Simulation summary

LAK on r2SCAN geometries gives an O vacancy holding one H (charge 0; as H on metal; the missing O was bonded to 1 In, 1 Ga and 1 Zn; nearest metals Zn at 1.7 Å, Ga at 1.9 Å, In at 2.8 Å, Ga at 3.2 Å and Zn at 3.7 Å) in a-InGaZnO4 at a low density of 4.75 g/cm³ (remark: not checked against measurements; a learned potential made the glass; it may ionize in a larger cell; this form is never the stable one in HSE06) a standard deviation of the whole ESR pattern from In, Ga and H hyperfine splittings of 435.4 mT, a standard deviation of the whole ESR pattern from In, Ga and H hyperfine splittings (without the nucleus that adds most) of 41.9 mT and a participation ratio of the spin (as a share of a cell of about 170 atoms) of 0.045.